Simulation summary

r2SCAN molecular dynamics gives one impact of a neutral 50 eV Ar atom on Si(100)-(2×1):Cl with one Cl per dimer Si atom (incident at 55° from the normal, on a line that passes 1.76 Å from Cl 1.9 Å above the top and 0.50 Å from Cl 1.9 Å above the top, slab at 0 K) (remark: not checked against measurements; one trajectory, not a mean) a final kinetic energy of the scattered Ar atom of 7.57 eV, a scattered Ar energy normalized to its incident energy of 15.1 %, a θ_out of reflected Ar w.r.t. the surface normal of 48 deg and a deflection angle of the reflected Ar from its incoming direction of 79 deg.

ωB97X-D3(BJ) gives gaseous MoO2⁻ (quartet, anion of: molybdenum dioxide) a harmonic vibrational wavenumber (mode 1 of 3, in increasing order) of 260 1/cm, a harmonic vibrational wavenumber (mode 2 of 3, in increasing order) of 886 1/cm and a harmonic vibrational wavenumber (mode 3 of 3, in increasing order) of 950 1/cm.

ωB97M-V without VV10//ωB97X-D3(BJ) predicts that gaseous Ga(C5Me5)Me2 (name: dimethyl(pentamethylcyclopentadienyl)gallium) has a μ of 0.34 D.

transition-state theory on rev-vdW-DF2//r2SCAN+rVV10 predicts that H2 adsorbed on a full inhibitor layer of pyrrole (bound by pyrrole → C4H4N* + ½ H2; 4.0 per nm²) on clean Cu(111) surface (A = 1.48 nm², P = 10 Pa) (remark: r2SCAN+rVV10 missed its lab check on layers' densities and losses) has a log10 of the equilibrium fractional coverage of the molecular (non-dissociated) precursor state at 250 °C, ignoring its reactions of -7.0.

LAK on r2SCAN geometries predicts that a Ga atom (with a share of the trapped electrons; neighbours O at 1.86, 1.90 and 1.91 Å; nearest metal In at 2.60 Å; 3.02 Å from the defect) at an O vacancy holding one H (charge -1; as H on metal; the missing O was bonded to 1 In, 1 Ga and 1 Zn; nearest metals Ga at 1.7 Å, In at 2.1 Å, Zn at 2.5 Å, Ga at 2.9 Å and Ga at 3.1 Å) in amorphous In-Ga-Zn oxide (In:Ga:Zn = 1:2:1) (remark: such values missed their lab check; a learned potential made the glass; it may ionize in a larger cell; metals trap two of the electrons, and in HSE06 such forms are almost never as stable as charge +1; the sign means little, as η is near 1) has a ⁷¹Ga NMR quadrupolar coupling parameter C_Q of -15.7 MHz and an asymmetry ηQ of the quadrupole coupling tensor of 0.92.

RPBE on rescaled r2SCAN geometries predicts that a free-standing (110) nanofilm (thickness 1.89 nm) of AlRh (Pm-3m, No. 221) (number of atomic layers N = 9) (remark: this method missed its lab check on elements' work functions) has a workfunction ϕ of 4.74 eV.

ωB97X-D3(BJ) predicts that gaseous RuI3⁺ (quintet, cation of: ruthenium triiodide) (remark: a ground state's spin is unsure) has a zero-point vibrational energy (ZPVE) of 0.058 eV.

r2SCAN with HSE06 band edges predicts that a substitutional Y impurity at the Al site (Y_Al) in cubic AlP (using elemental reference phases for the atomic chemical potentials) (remark: not checked against measurements) has a defect formation energy at mid-gap of 0.05 eV and a ground-state defect charge for EF − EV = Eg/2 of 0.00 e.

LAK on r2SCAN geometries gives an O atom (bonded to 1 In and 2 Zn; 2.69 Å from the defect) at an O vacancy (charge +2; the missing O was bonded to 2 In and 2 Zn; nearest metals In at 2.2 Å, Zn at 2.3 Å, Zn at 2.4 Å, In at 2.5 Å and In at 3.4 Å) in amorphous mixed oxide of indium, gallium and zinc in the atomic proportions 4:2:3 (remark: such values missed their lab check; a learned potential made the glass) a ¹⁷O quadrupole coupling C_Q (eQV_zz/h) of 3.26 MHz.

DFT (LDA) predicts that perovskite SrTiO3:Ba (3 Ba_Sr per 4 f.u.) (lowest arrangement found, (110) film at +2% biaxial strain, space group Pm, pseudocubic axes a ≤ b) (remark: not checked against measurements; for one orientation of the dopants; the cell is polar, so this may be a frozen ferroelectric's response; omits the quantum motion that keeps real SrTiO3 non-polar; includes local shifts around the defects) has a P_ion (formal charges) of 23.9 μC/cm2.

r2SCAN on PBEsol geometries predicts that site-exchange disorder in AlRu (Pm-3m, No. 221) (S_LRO = 0.75, versus 1 for the ordered crystal and 0 for random site occupancy) (remark: run without spin, though such a defect may be magnetic) has a rough proportion of the projected density of states (PDOS) at the Fermi energy due to ruthenium of 99 % and a rough proportion of the projected density of states (PDOS) at the Fermi energy due to aluminum of 1 %.

LAK on r2SCAN geometries predicts that a Ga atom (neighbours O at 1.80, 1.83, 1.84 and 1.89 Å; nearest metal Zn at 2.69 Å; 7.51 Å from the defect) at an O vacancy holding one H (charge 0; as H on metal; the missing O was bonded to 1 Ga and 3 Zn; nearest metals Ga at 1.7 Å, Zn at 2.2 Å, Zn at 2.3 Å, Zn at 2.7 Å and Zn at 3.3 Å) in amorphous Ga-Zn oxide (Ga:Zn = 1:5) (remark: a learned potential made the glass; it may ionize in a larger cell; this form is never the stable one in HSE06) has a local s spin magnetization inside the PAW sphere of 0.003 electrons, a p-projected spin density integrated over the atomic PAW sphere of 0.003 electrons and a spin-up minus spin-down d occupation in the atom's PAW sphere of 0.000 electrons.